Simulation summary

formula & system & method & remark & result \\
\hline
amorphous In-Ga-Zn oxide (In:Ga:Zn = 3:1:2) & O atom (bonded to 3 In and 1 Zn; 2.60 Å from the defect) at interstitial H (charge -1; as a hydroxyl; nearest metals Zn at 2.6 Å, In at 2.8 Å, Ga at 2.8 Å, In at 2.8 Å and Zn at 2.9 Å) & r²SCAN & such values missed their lab check; a learned potential made the glass; it may ionize in a larger cell; metals trap two of the electrons, and in HSE06 such forms are almost never as stable as charge +1 & C_Q (e²qQ/h) of ¹⁷O -1.96 MHz; η$_{Q}$ 0.88 \\
non-crystalline In-Zn oxide of metal composition In:Zn = 2:1 & O atom (bonded to 2 In and 2 Zn; 3.61 Å from the defect) at an O vacancy with one H 3.3 Å away (charge -1; as H on metal; the missing O was bonded to 3 In and 1 Zn; the metals nearest to the vacant site are In at 1.8 Å, In at 1.9 Å, In at 2.0 Å, In at 3.4 Å and In at 3.5 Å) & r²SCAN & such values missed their lab check; a learned potential made the glass; metals trap two of the electrons, and in HSE06 such forms are almost never as stable as charge +1 & C_Q (e²qQ/h) of ¹⁷O -4.63 MHz; η$_{Q}$ 0.55 \\
non-crystalline Ga-Zn oxide of metal composition Ga:Zn = 5:1 & O atom (bonded to 3 Ga and 1 Zn at 1.86 to 2.43 Å), pristine structure from quench run 5 & LAK on r2SCAN geometries & such values missed their lab check; a learned potential made the glass & C_Q (e²qQ/h) of ¹⁷O 1.98 MHz \\
amorphous In-Ga-Zn oxide (In:Ga:Zn = 3:1:1) & O atom (bonded to 1 In, 1 Ga and 1 Zn at 1.82 to 2.16 Å), defect-free, quenched sample 5 & r2SCAN with semicore states & such values missed their lab check; a learned potential made the glass; the sign means little, as η is near 1 & C_Q (e²qQ/h) of ¹⁷O 5.43 MHz \\
amorphous In-Ga oxide (In:Ga = 1:5) & O atom (bonded to 1 In and 2 Ga; 3.73 Å from the defect) at interstitial H (charge +1; as a hydroxyl; nearest metals Ga at 2.4 Å, Ga at 2.6 Å, Ga at 2.9 Å, Ga at 2.9 Å and In at 3.1 Å) & r²SCAN & such values missed their lab check; a learned potential made the glass; includes a lasting rearrangement of the glass & C_Q (e²qQ/h) of ¹⁷O -4.29 MHz; η$_{Q}$ 0.59 \\
non-crystalline In-Zn oxide of metal composition In:Zn = 1:2 & O atom (neighbours Zn at 1.91 Å (which has 3 O), Zn at 2.00 Å (5 O), Zn at 2.04 Å (4 O), Zn at 2.20 Å (5 O); 2.49 Å from the defect) at an O vacancy holding one H (charge +1; as H on metal; the missing O was bonded to 4 Zn; nearest metals Zn at 1.8 Å, Zn at 1.8 Å, Zn at 2.0 Å, Zn at 2.4 Å and Zn at 3.1 Å) & HSE06 on r2SCAN geometries & such values missed their lab check; a learned potential made the glass & C_Q (e²qQ/h) of ¹⁷O 2.80 MHz; η$_{Q}$ 0.30 \\
non-crystalline In-Ga oxide of metal composition In:Ga = 2:1 & O atom (bonded to 1 In and 2 Ga; 3.71 Å from the defect) at interstitial H (charge +1; as a hydroxyl; nearest metals Ga at 2.4 Å, In at 2.6 Å, Ga at 2.7 Å, In at 2.7 Å and Ga at 2.8 Å) & r²SCAN & such values missed their lab check; a learned potential made the glass & C_Q (e²qQ/h) of ¹⁷O 5.50 MHz; η$_{Q}$ 0.13 \\
a-In–Ga–Zn–O with cation ratio In:Ga:Zn = 2:1:3 & O atom (bonded to 1 In and 2 Ga at 1.80 to 2.09 Å), pristine structure from quench run 6 & r2SCAN with semicore states & such values missed their lab check; a learned potential made the glass & C_Q (e²qQ/h) of ¹⁷O 4.99 MHz \\
a-In–Ga–Zn–O with cation ratio In:Ga:Zn = 3:2:1 & O atom (bonded to 3 In and 1 Ga at 1.93 to 2.27 Å), pristine structure from quench run 4 & r2SCAN with semicore states & such values missed their lab check; a learned potential made the glass & C_Q (e²qQ/h) of ¹⁷O 1.31 MHz \\
amorphous In-Ga oxide (In:Ga = 1:2) & O atom (bonded to 2 In and 1 Ga; 3.94 Å from the defect) at interstitial H (charge +1; as a hydroxyl; nearest metals In at 2.5 Å, In at 2.5 Å, In at 2.7 Å, Ga at 2.7 Å and Ga at 2.7 Å) & r²SCAN & such values missed their lab check; a learned potential made the glass & C_Q (e²qQ/h) of ¹⁷O 3.89 MHz; η$_{Q}$ 0.72 \\
InGaZnO$_{4}$ quenched into the amorphous state at 3 K ps⁻¹ & O atom (bonded to 1 In, 1 Ga and 2 Zn; 2.80 Å from the defect) at interstitial H (charge +1; as a hydroxyl; nearest metals Ga at 2.3 Å, Ga at 2.6 Å, In at 2.8 Å, Zn at 2.9 Å and In at 3.0 Å) & r²SCAN & such values missed their lab check; a learned potential made the glass; includes a lasting rearrangement of the glass & C_Q (e²qQ/h) of ¹⁷O 3.14 MHz; η$_{Q}$ 0.60 \\
amorphous In-Ga-Zn oxide (In:Ga:Zn = 1:4:1) & O atom (bonded to 1 In and 2 Ga; 3.88 Å from the defect) at interstitial H (charge -1; as a hydroxyl; nearest metals Ga at 2.5 Å, In at 2.7 Å, In at 2.8 Å, In at 3.2 Å and Ga at 3.2 Å) & LAK on r2SCAN geometries & such values missed their lab check; a learned potential made the glass; metals trap two of the electrons, and in HSE06 such forms are almost never as stable as charge +1 & C_Q (e²qQ/h) of ¹⁷O 4.45 MHz \\
non-crystalline Ga-Zn oxide of metal composition Ga:Zn = 1:2 & O atom (bonded to 1 Ga and 3 Zn; 2.73 Å from the defect) at interstitial H (charge +1; as a hydroxyl; nearest metals Zn at 2.3 Å, Zn at 2.4 Å, Ga at 2.5 Å, Zn at 2.8 Å and Zn at 3.0 Å) & r²SCAN & such values missed their lab check; a learned potential made the glass & C_Q (e²qQ/h) of ¹⁷O -3.13 MHz; η$_{Q}$ 0.65 \\
non-crystalline In-Zn oxide of metal composition In:Zn = 5:1 & O atom (bonded to 2 In and 1 Zn; 3.25 Å from the defect) at interstitial H (charge -1; as H on metal; nearest metals In at 1.8 Å, In at 2.3 Å, In at 2.4 Å, In at 3.6 Å and In at 3.7 Å) & r²SCAN & such values missed their lab check; a learned potential made the glass; usually not the lowest form at this charge; includes a lasting rearrangement of the glass & C_Q (e²qQ/h) of ¹⁷O 3.67 MHz; η$_{Q}$ 0.38 \\
a-In–Ga–Zn–O with cation ratio In:Ga:Zn = 10:1:1 & O atom (bonded to 3 In; 3.57 Å from the defect) at an O vacancy (charge 0; the missing O was bonded to 4 In; nearest metals In at 1.5 Å, In at 1.9 Å, In at 2.4 Å, In at 2.6 Å and In at 3.7 Å) & r²SCAN & such values missed their lab check; a learned potential made the glass; includes a lasting rearrangement of the glass & C_Q (e²qQ/h) of ¹⁷O 4.95 MHz; η$_{Q}$ 0.34 \\
a-Ga$_{2}$O$_{3}$ & O atom (bonded to 3 Ga at 1.86 to 2.03 Å), pristine structure from quench run 6 & LAK on r2SCAN geometries & such values missed their lab check; a learned potential made the glass & C_Q (e²qQ/h) of ¹⁷O 3.70 MHz \\
non-crystalline In-Ga oxide of metal composition In:Ga = 1:1 & O atom (bonded to 1 In and 2 Ga; 3.81 Å from the defect) at interstitial H (charge -1; as H on metal; nearest metals In at 1.7 Å, Ga at 2.7 Å, In at 2.8 Å, Ga at 2.8 Å and Ga at 3.4 Å) & HSE06 on r2SCAN geometries & such values missed their lab check; a learned potential made the glass; usually not the lowest form at this charge & C_Q (e²qQ/h) of ¹⁷O 5.47 MHz \\
a-In–Ga–Zn–O with cation ratio In:Ga:Zn = 2:1:2 & O atom (bonded to 1 Ga and 3 Zn; 2.91 Å from the defect) at an O vacancy with one H 3.5 Å away (charge -1; as H on metal; the missing O was bonded to 1 In, 1 Ga and 1 Zn; the metals nearest to the vacant site are Zn at 1.7 Å, In at 1.9 Å, In at 2.4 Å, Zn at 3.3 Å and In at 3.4 Å) & LAK on r2SCAN geometries & such values missed their lab check; a learned potential made the glass; it may ionize in a larger cell; metals trap two of the electrons, and in HSE06 such forms are almost never as stable as charge +1 & C_Q (e²qQ/h) of ¹⁷O -3.09 MHz \\
a-In–Ga–Zn–O with cation ratio In:Ga:Zn = 5:1:3 & O atom (bonded to 2 In and 1 Ga; 3.07 Å from the defect) at an O vacancy (charge 0; the missing O was bonded to 4 In; nearest metals In at 1.8 Å, In at 1.9 Å, In at 1.9 Å, In at 3.6 Å and In at 3.7 Å) & HSE06 on r2SCAN geometries & such values missed their lab check; a learned potential made the glass & C_Q (e²qQ/h) of ¹⁷O 4.83 MHz \\
a-In–Ga–Zn–O with cation ratio In:Ga:Zn = 4:1:1 & O atom (bonded to 1 In, 1 Ga and 1 Zn; to 2 In, 1 Ga and 1 Zn without the defect; 3.11 Å from the defect) at an O vacancy holding one H (charge +1; as H on metal; the missing O was bonded to 4 In; nearest metals In at 2.1 Å, In at 2.3 Å, In at 2.5 Å, In at 2.6 Å and Ga at 3.3 Å) & HSE06 on r2SCAN geometries & such values missed their lab check; a learned potential made the glass & C_Q (e²qQ/h) of ¹⁷O 4.71 MHz \\
amorphous In2O3 & O atom (bonded to 4 In; 2.70 Å from the defect) at interstitial H (charge +1; as a hydroxyl; nearest metals In at 2.6 Å, In at 2.6 Å, In at 2.6 Å, In at 2.7 Å and In at 2.8 Å) & HSE06 on r2SCAN geometries & such values missed their lab check; a learned potential made the glass & C_Q (e²qQ/h) of ¹⁷O -3.80 MHz \\
a-In–Ga–Zn–O with cation ratio In:Ga:Zn = 2:1:1 & O atom (bonded to 3 In and 1 Zn; 2.78 Å from the defect) at an O vacancy (charge +2; the missing O was bonded to 2 In, 1 Ga and 1 Zn; nearest metals In at 2.1 Å, Ga at 2.4 Å, In at 2.7 Å, Zn at 2.7 Å and In at 3.5 Å) & r²SCAN & such values missed their lab check; a learned potential made the glass; the sign means little, as η is near 1 & C_Q (e²qQ/h) of ¹⁷O 1.94 MHz; η$_{Q}$ 0.97 \\
a-In–Ga–Zn–O with cation ratio In:Ga:Zn = 1:3:6 & O atom (bonded to 4 Zn; 3.99 Å from the defect) at interstitial H (charge +1; as a hydroxyl; nearest metals Zn at 2.4 Å, Zn at 2.4 Å, Zn at 2.6 Å, Ga at 2.8 Å and Zn at 2.8 Å) & r²SCAN & such values missed their lab check; a learned potential made the glass; includes a lasting rearrangement of the glass & C_Q (e²qQ/h) of ¹⁷O -2.40 MHz; η$_{Q}$ 0.58 \\
non-crystalline Ga-Zn oxide of metal composition Ga:Zn = 1:5 & O atom (bonded to 4 Zn; 3.06 Å from the defect) at an O vacancy (charge +2; the missing O was bonded to 2 Ga and 1 Zn; nearest metals Zn at 2.3 Å, Ga at 2.9 Å, Ga at 2.9 Å, Zn at 3.0 Å and Zn at 3.2 Å) & LAK on r2SCAN geometries & such values missed their lab check; a learned potential made the glass; includes a lasting rearrangement of the glass & C_Q (e²qQ/h) of ¹⁷O 2.44 MHz \\